Simulation summary

With vdW-DF, we obtain for Ta2AlW6Ti3 (space group Imm2) (remark: doubtful: it includes the strain energy of another functional's geometry) an energy of mixing from TaW2Ti and AlW2Ti in the Imm2 structure of 23.91 meV/atom.